Formula  Space group  Case  Method  Calculated band gap [eV]  measured
SiGe  Pmma  biaxial ε$_{∥}$ = +1%, (010) plane  HSEsol  0.79  Si0.5Ge0.5 (alloy, amorphous): optical gap 1.45 eV (film, hydrogenated a-Si,Ge:H, about 50 at.% Ge, glow discharge, Tauc plot)
tin nitride  P31c  uniaxial strain ε = +2.4% along [1$\bar{1}$00]  PBE0  2.10  unstrained Sn3N4 (γ, spinel, Fd-3m): band gap 1.55 eV